First-principles data

| compound | symmetry | system | method | remark | result |
|---|---|---|---|---|---|
| Pt1 Ta1 | Pmma | neutral Pt-site vacancy (site 1 of 2), 24-atom cell | DFT-PBEsol | - | density of states N(E) averaged over approximately E_F ± 0.4 eV 0.596 states/eV per atom |
| PbSi3 | P-4m2 | In substituting for Pb, 1 in 8 | WC | doubtful: it includes the strain energy of another functional's geometry | substitutional energy -0.2 eV |
| InBiO4 | P2/c | Zn substituting for In, 1 in 4 | DFT-r2SCAN | - | net magnetic moment of the simulation cell (spin only) 1 μ_B; maximum spin magnetic moment on a single atom 0.469 μ_B |
| NbVFe2 | P4/mmm | Ta substituting for V, 1 in 8 | DFT-PBEsol | doubtful: it relaxed to a cell whose proportions differ from the given one's by over 8% | substitutional energy 0.5 eV |
| Ta2W4Mo | Cm | (010) surface, 6.7 Å film | DFT-HSE06 | - | electron work function 4.9 eV |
| N7 Nb4 Ta3 | Amm2 | Hf dopant on a Nb site (site 4 of 4), 12.5% Hf | DFT-PBEsol | - | density of states N(E) averaged over approximately E_F ± 0.4 eV 0.220 states/eV per atom |
| Fe1 Mn2 Sn1 | F-43m | - | PET-OMat-S (machine-learned potential) | - | ΔH_f 0.1 eV atom⁻¹ |
| Ag1 Au3 Sn1(0 0 1) slab | C2/c | 9.7 Å film | optB88-vdW | doubtful: the cells may differ in a second way, such as a distortion that only some of them made, so their differences needn't come from the stated change | electron work function 4.8 eV |
| Hf2 Nb1 Te6 | - | neutral Te-site vacancy (next to 1 Hf and 2 Nb) in a sheet, 27-atom cell | DFT-r2SCAN | - | density of states N(E) averaged over approximately E_F ± 0.4 eV 0.373 states/eV per atom |
| Mg1 Sc1 Y2 | P4/mmm | - | HSE12 | - | calculated bandgap energy 0.0 eV |
| Lu1 Sn2(0 0 1) slab | Cmcm | 4.3 Å film | DFT-r2SCAN | - | specific surface energy 0.8 J m⁻² |
| Ba1 Ni1 P2 V1 | I-4m2 | - | MACE-MPA-0 (machine-learned potential) | without LO-TO splitting | top zone-centre optical mode 301 cm-1 |
| Hf2 S4 Se2 Sn1 | Cm | free-standing 2D crystal, 1 layer | rev-vdW-DF2 | doubtful | conduction band minimum below the vacuum level 5.6 eV |
| brownmillerite Ca2Al2O5 | - | - | AM05 | - | calculated widest gap in the density of states around E_F 3.751 eV; calculated HOMO-LUMO gap 3.751 eV |
| Ga4Se3S2 | C2/m | - | DFT-r2SCAN | - | ΔH_f -0.5 eV atom⁻¹ |
| CeS2 | P4/nmm | (100) surface, 16.0 Å film | DFT-PBEsol | - | specific surface energy 0.5 J m⁻² |